Calculations on Y3Ni4B4C3 [I4/mmm] with r2SCAN yield a bulk modulus of 179 GPa.

Calculations on SbP₂ [#12] with r2SCAN+rVV10 yield a bulk modulus of 29 GPa.

Calculations on the La-Pt-Al compound La₃Pt₅Al₆ [#59] with r2SCAN yield a states at the Fermi level per eV per atom of its element (La 5d) of 0.68, a states at the Fermi level per eV per atom of its element (La 4f) of 0.094, a states at the Fermi level per eV per atom of its element (Pt 5d) of 0.22 and a states at the Fermi level per eV per atom of its element (Al 3p) of 0.48.

Calculations on C₉H₁₂O₃ [#2] with r2SCAN+rVV10 yield an electron density of states mass of 5.5 m_e, an effective density of conduction states at 300 K of 3.3e+20 per cm³, a distance to the next conduction band of 0.22 eV, a hole mass of 5.7 m_e, a hole density of states mass of 7.2 m_e and an effective density of valence states at 300 K of 4.8e+20 per cm³.

Calculations on RbPO3 [Pnma] with r2SCAN with spin–orbit coupling yield a valence spin splitting of 0.00 meV, a valence spin splitting coefficient α of 0.00 eV Å, a conduction spin splitting of 0.00 meV and a conduction spin splitting coefficient α of 0.00 eV Å.

With r2SCAN, we obtain for La₂Ru₂Zn₂C (lanthanum ruthenium zinc carbide) [#12] a formation energy of -0.33 eV/atom.

Calculations on Li₂U₂ZrS₆ (lithium uranium zirconium sulfide) [#12] with r2SCAN yield a nearest neighbours (Li–S) of 2.58 Å, a nearest neighbours (Zr–S) of 2.59 Å and a nearest neighbours (U–S) of 2.76 Å.

Calculations on V₃Mo₃B₄ (vanadium molybdenum boride) [#38] with r2SCAN yield a states at the Fermi level per eV per atom of its element (V 3d) of 0.95, a states at the Fermi level per eV per atom of its element (Mo 4d) of 0.46 and a states at the Fermi level per eV per atom of its element (B 2p) of 0.080.